Simulation summary

r2SCAN gives Mg₅Al₉ (R3̄m) a CIE L* of 93, an a* of 0.00, a CIELAB b* of -1 and a chroma in the CIE L*a*b* colour space of 1.